DFT results

Compound  Case  Method  Remark  Average reaction energy per molecule [eV]  Reaction energy of putting back the most weakly held molecule [eV]
amorphous SiO2 with 4.1 OH per nm²  full inhibitor layer of p-toluidine (bound by toluidine + OH* → C7H8N* + H2O), 1.45 nm² cell, 3.4 molecules per nm²  r²SCAN+rVV10  this method missed its lab check on layers' densities and losses; one patch of a glass that a learned potential made; the full layer is unfavourable at 200 °C and 100 Pa; the slab has a lower form; this layer may not form  0.14  0.08